Cu3VSe3S (R3m, #160)
functional: r2SCAN
crystallographic density Dx: 5.011 g/cm^3
mean nearest-neighbor separation: 2.282 Å
lattice parameter a: 7.751 Å
c lattice constant: 9.755 Å
mean separation ⟨d⟩ between selenium and its 4 closest neighbors: 2.389 Å
mean separation ⟨d⟩ between sulfur and its 4 closest neighbors: 2.253 Å

ordered In0.6Al0.1Ga0.3P0.4As0.6 (Pm, #6)
functional: HSE06
crystallographic density Dx: 4.959 g/cm^3
mean nearest-neighbor separation: 2.500 Å
lattice parameter a: 7.159 Å
b-axis length: 4.134 Å
c lattice constant: 17.12 Å
cell angle beta (conventional cell): 98.01 °

KAlTe2 (C2/c, #15)
functional: r2SCAN
crystallographic density Dx: 3.579 g/cm^3
mean nearest-neighbor separation: 2.857 Å
lattice parameter a: 9.091 Å
b-axis length: 11.46 Å
c lattice constant: 6.745 Å
cell angle beta (conventional cell): 122.0 °

ordered Na0.5Li0.5RaAgAs2 (C222, #21)
functional: r2SCAN
crystallographic density Dx: 6.730 g/cm^3
mean nearest-neighbor separation: 2.842 Å
lattice parameter a: 6.683 Å
b-axis length: 11.01 Å
c lattice constant: 6.690 Å
mean separation ⟨d⟩ between lithium and its 4 closest neighbors: 2.705 Å

Te5S (P1, #1)
functional: r²SCAN+D3(BJ)
crystallographic density Dx: 5.630 g/cm^3
mean nearest-neighbor separation: 2.650 Å
lattice parameter a: 4.444 Å
b-axis length: 7.101 Å
c lattice constant: 7.278 Å
mean separation ⟨d⟩ between sulfur and its 2 closest neighbors: 2.486 Å

Cu6BiPS8 (F-43m, #216)
functional: r2SCAN
crystallographic density Dx: 4.849 g/cm^3
mean nearest-neighbor separation: 2.232 Å
lattice parameter a: 10.63 Å
mean separation ⟨d⟩ between bismuth and its 4 closest neighbors: 2.519 Å
mean separation ⟨d⟩ between phosphorus and its 4 closest neighbors: 2.164 Å

ordered Al0.5In1.5O3 (Imm2, #44)
functional: HSE06
crystallographic density Dx: 6.109 g/cm^3
mean nearest-neighbor separation: 1.997 Å
lattice parameter a: 3.164 Å
b-axis length: 24.24 Å
c lattice constant: 6.627 Å
mean separation ⟨d⟩ between aluminum and its 5 closest neighbors: 1.949 Å

Ti5Ga (P2/m, #10)
functional: r2SCAN
crystallographic density Dx: 5.163 g/cm^3
mean nearest-neighbor separation: 2.843 Å
mean separation ⟨d⟩ between gallium and its 12 closest neighbors: 2.853 Å

Li2BaAsP (Fmm2)
functional: PBEsol
crystallographic density Dx: 4.150 g/cm^3
mean nearest-neighbor separation: 2.681 Å
mean separation ⟨d⟩ between arsenic and its 5 closest neighbors: 2.596 Å
mean separation ⟨d⟩ between phosphorus and its 5 closest neighbors: 2.564 Å

ordered Cu2Mo0.5W1.5O7 (P1, #1)
functional: r2SCAN
crystallographic density Dx: 6.968 g/cm^3
mean nearest-neighbor separation: 1.823 Å
lattice parameter a: 6.044 Å
b-axis length: 7.130 Å
c lattice constant: 7.214 Å
mean separation ⟨d⟩ between molybdenum and its 4 closest neighbors: 1.871 Å

ordered ScInTe0.5Se1.5 (R3m, #160)
functional: r2SCAN
crystallographic density Dx: 5.189 g/cm^3
mean nearest-neighbor separation: 2.846 Å
lattice parameter a: 7.924 Å
c lattice constant: 24.15 Å
mean separation ⟨d⟩ between tellurium and its 3 closest neighbors: 2.958 Å
mean separation ⟨d⟩ between selenium and its 3 closest neighbors: 2.722 Å

MoOICl3 (P1, #1)
functional: rev-vdW-DF2
crystallographic density Dx: 3.834 g/cm^3
mean nearest-neighbor separation: 2.187 Å
lattice parameter a: 3.881 Å
b-axis length: 6.367 Å
c lattice constant: 6.581 Å
average distance between each Cl atom and its closest neighbour: 2.315 Å

Sc2Ni4Pt4ZnAu (Pmm2, #25)
functional: r2SCAN
crystallographic density Dx: 12.81 g/cm^3
mean nearest-neighbor separation: 2.565 Å
mean separation ⟨d⟩ between gold and its 16 closest neighbors: 2.979 Å
mean separation ⟨d⟩ between zinc and its 16 closest neighbors: 2.963 Å

Sn7SiC4Ge4 (Cm)
functional: r2SCAN
crystallographic density Dx: 5.976 g/cm^3
mean nearest-neighbor separation: 2.230 Å
lattice parameter a: 12.69 Å
b-axis length: 7.753 Å
c lattice constant: 9.225 Å
cell angle beta (conventional cell): 132.8 °

ordered Sn0.5Si0.25Ge0.25N (Cm, #8)
functional: r2SCAN
crystallographic density Dx: 6.171 g/cm^3
mean nearest-neighbor separation: 1.889 Å
lattice parameter a: 9.074 Å
b-axis length: 5.579 Å
c lattice constant: 4.997 Å
cell angle beta (conventional cell): 123.0 °

Zr6GaSb2 (P-62m, #189)
functional: r2SCAN
crystallographic density Dx: 7.205 g/cm^3
mean nearest-neighbor separation: 2.874 Å
lattice parameter a: 7.634 Å
c lattice constant: 3.930 Å
mean separation ⟨d⟩ between zirconium and its 11 closest neighbors: 3.164 Å

Nb2ReWSe8 (Cm, #8)
functional: r²SCAN+D3(BJ)
crystallographic density Dx: 7.875 g/cm^3
mean nearest-neighbor separation: 2.531 Å
lattice parameter a: 11.66 Å
b-axis length: 6.723 Å
c lattice constant: 7.471 Å
cell angle beta (conventional cell): 121.3 °

AgGa2AsTe2 (I-4m2)
functional: r2SCAN
crystallographic density Dx: 5.734 g/cm^3
mean nearest-neighbor separation: 2.588 Å
mean separation ⟨d⟩ between silver and its 4 closest neighbors: 2.762 Å

Al4Co4Ni4CuAg3 (Immm, #71)
functional: PBEsol
crystallographic density Dx: 8.210 g/cm^3
mean nearest-neighbor separation: 2.483 Å
lattice parameter a: 6.620 Å
b-axis length: 7.639 Å
c lattice constant: 7.724 Å
mean separation ⟨d⟩ between copper and its 12 closest neighbors: 2.546 Å

ScTiNi4AlGa (Imm2, #44)
functional: r2SCAN
crystallographic density Dx: 6.437 g/cm^3
mean nearest-neighbor separation: 2.457 Å
lattice parameter a: 4.017 Å
b-axis length: 15.66 Å
c lattice constant: 6.960 Å
mean separation ⟨d⟩ between aluminum and its 6 closest neighbors: 2.408 Å

Y2Zr2BiSb (Cmcm, #63)
functional: r2SCAN
crystallographic density Dx: 7.362 g/cm^3
mean nearest-neighbor separation: 3.091 Å
lattice parameter a: 6.088 Å
b-axis length: 16.82 Å
c lattice constant: 6.089 Å
mean separation ⟨d⟩ between antimony and its 9 closest neighbors: 3.123 Å

Li3AgF4 (Pm-3m)
functional: r2SCAN
crystallographic density Dx: 3.750 g/cm^3
mean nearest-neighbor separation: 2.246 Å
lattice parameter a: 4.492 Å
mean separation ⟨d⟩ between lithium and its 6 closest neighbors: 2.246 Å
mean separation ⟨d⟩ between silver and its 6 closest neighbors: 2.246 Å

Li2RaGeTe2Se2 (Fmm2)
functional: HSE06
crystallographic density Dx: 5.036 g/cm^3
mean nearest-neighbor separation: 2.656 Å
lattice parameter a: 10.08 Å
b-axis length: 10.68 Å
c lattice constant: 8.891 Å
mean separation ⟨d⟩ between selenium and its 3 closest neighbors: 2.640 Å

Ti2Ir5Rh (I4/mmm, #139)
functional: r2SCAN
crystallographic density Dx: 16.84 g/cm^3
mean nearest-neighbor separation: 2.724 Å
lattice parameter a: 5.447 Å
c lattice constant: 7.706 Å
mean separation ⟨d⟩ between iridium and its 12 closest neighbors: 2.724 Å
mean separation ⟨d⟩ between rhodium and its 12 closest neighbors: 2.724 Å